Calculations on O9 Sc2 Y4 (space group C2/m, no. 12) with r²SCAN yield a ρ_calc of 5.06 g cm⁻³, an energy above the convex hull of competing phases of 33 meV per atom and an E_coh of 7.17 eV atom⁻¹.
Calculations on As2 Co2 Na1 (space group I4/mmm, no. 139) with r²SCAN yield a ρ_calc of 5.68 g cm⁻³, an energy above the convex hull of competing phases of -5 meV per atom, an E_coh of 3.56 eV atom⁻¹ and a total DOS at the Fermi energy of 0.39 per eV per atom.
Calculations on Ag1 Al2 Cs1 Zn12 (space group P321, no. 150) with r2SCAN+rVV10 yield a ρ_calc of 6.08 g cm⁻³, an E_coh of 1.98 eV atom⁻¹ and a total DOS at the Fermi energy of 0.244 per eV per atom.
With r²SCAN, we obtain for pyrochlore Tl₂Pt₂O₇ a ρ_calc of 11.43 g cm⁻³, an energy above the convex hull of competing phases of -155 meV per atom and an E_coh of 4.04 eV atom⁻¹.
With r²SCAN, we obtain for B8 Bi1 Pb1 Sc3 Zr2 (space group P3m1, no. 156) a ρ_calc of 6.70 g cm⁻³, an E_coh of 6.01 eV atom⁻¹ and a total DOS at the Fermi energy of 0.33 per eV per atom.
Calculations on B4 Cr2 V1 (space group Immm, no. 71) (spin polarisation off) with r²SCAN yield a ρ_calc of 5.87 g cm⁻³, an E_coh of 5.77 eV atom⁻¹ and a total DOS at the Fermi energy of 0.568 per eV per atom.
With r²SCAN, we obtain for Ba1 Nb1 O3 (space group P6₃/mmc, no. 194) a ρ_calc of 6.52 g cm⁻³, an energy above the convex hull of competing phases of 41 meV per atom, an E_coh of 6.47 eV atom⁻¹ and a total DOS at the Fermi energy of 0.22 per eV per atom.
With r²SCAN, we obtain for Cu7Zr16N16Se12 (space group R3m) a ρ_calc of 6.44 g cm⁻³, an energy above the convex hull of competing phases of 50 meV per atom, an E_coh of 5.89 eV atom⁻¹ and a total DOS at the Fermi energy of 0.12 per eV per atom.
With r²SCAN, we obtain for As1 In2 P1 (space group Pna2₁, no. 33) a ρ_calc of 5.15 g cm⁻³, an energy above the convex hull of competing phases of 8 meV per atom and an E_coh of 3.14 eV atom⁻¹.
With r²SCAN, we obtain for As1 Cu3 Mo1 Se3 (space group R3m, no. 160) a ρ_calc of 5.70 g cm⁻³, an energy above the convex hull of competing phases of 10 meV per atom and an E_coh of 3.80 eV atom⁻¹.
Calculations on Ge1 Sc8 Te12 (space group P3̄m1, no. 164) with r2SCAN+rVV10 yield a ρ_calc of 5.37 g cm⁻³, an energy above the convex hull of competing phases of 128 meV per atom, an E_coh of 4.47 eV atom⁻¹ and a total DOS at the Fermi energy of 0.31 per eV per atom.
Calculations on C1 O2 Zr2 (space group P3̄m1, no. 164) with r²SCAN yield a ρ_calc of 6.26 g cm⁻³ and an E_coh of 7.43 eV atom⁻¹.
With r2SCAN+rVV10, we obtain for Bi2 Mn1 Se4 (space group C2/m, no. 12) a ρ_calc of 7.09 g cm⁻³, an energy above the convex hull of competing phases of 1 meV per atom and an E_coh of 3.34 eV atom⁻¹.
With r²SCAN, we obtain for Ti4Re2OsPd (space group P4/mmm) a ρ_calc of 11.96 g cm⁻³, an energy above the convex hull of competing phases of 41 meV per atom, an E_coh of 6.34 eV atom⁻¹ and a total DOS at the Fermi energy of 0.47 per eV per atom.
With r2SCAN+rVV10, we obtain for Ge9 Sn1 (space group P2₁, no. 4) a ρ_calc of 5.43 g cm⁻³, an energy above the convex hull of competing phases of 24 meV per atom and an E_coh of 3.98 eV atom⁻¹.
Calculations on NaLa6O9 (space group R-3m) with r²SCAN yield a ρ_calc of 5.81 g cm⁻³, an energy above the convex hull of competing phases of 68 meV per atom, an E_coh of 6.52 eV atom⁻¹ and a total DOS at the Fermi energy of 0.07 per eV per atom.
With r²SCAN, we obtain for Al3 Fe1 Sb4 (space group P4̄m2, no. 115) a ρ_calc of 4.48 g cm⁻³, an energy above the convex hull of competing phases of 145 meV per atom and an E_coh of 3.27 eV atom⁻¹.
With r²SCAN, we obtain for PdGa (space group P213) a ρ_calc of 9.92 g cm⁻³, an E_coh of 4.13 eV atom⁻¹ and a total DOS at the Fermi energy of 0.264 per eV per atom.
With r²SCAN, we obtain for Ag1 F3 (space group P3₂21, no. 154) a ρ_calc of 4.77 g cm⁻³, an energy above the convex hull of competing phases of 17 meV per atom and an E_coh of 2.52 eV atom⁻¹.
Calculations on Ca1 O3 Po1 (space group Pnma, no. 62) with r²SCAN yield a ρ_calc of 6.54 g cm⁻³, an energy above the convex hull of competing phases of -27 meV per atom and an E_coh of 4.57 eV atom⁻¹.
With r2SCAN+U+rVV10, we obtain for Cu19 O20 (space group P1̄, no. 2) a ρ_calc of 6.22 g cm⁻³, an energy above the convex hull of competing phases of 34 meV per atom and a total DOS at the Fermi energy of 0.05 per eV per atom.
Calculations on Ac4Ti3O12 (space group P63) with r²SCAN yield a ρ_calc of 8.22 g cm⁻³, an energy above the convex hull of competing phases of 33 meV per atom and an E_coh of 6.89 eV atom⁻¹.
In the lab, AlP (F-43m) shows a cohesive energy of 193 kcal/mol. In the lab, AlP (zincblende, F-43m) shows a density of 2.401 g/cm³. With r2SCAN+rVV10, we obtain for AlP (space group Pbca) a ρ_calc of 2.26 g cm⁻³, an energy above the convex hull of competing phases of 82 meV per atom and an E_coh of 4.30 eV atom⁻¹.
Calculations on Li2CaHf2N4 (space group R-3m) with r²SCAN yield a ρ_calc of 7.65 g cm⁻³, an energy above the convex hull of competing phases of 0 meV per atom and an E_coh of 5.71 eV atom⁻¹.